DFT results

clean (111) facet of Cu, reaction Si(nPr)Cl3 → Si(nPr)Cl2* + Cl* (Si(nPr)Cl3 = trichloro(propyl)silane), simulation cell cross-section 0.88 nm² / r²SCAN+rVV10 / q_Bader of the reacting Cu atom at the transition state -0.07 e / q_Bader of the reacting Si atom at the transition state 2.58 e / q_Bader of the reacting Cl atom at the transition state -0.70 e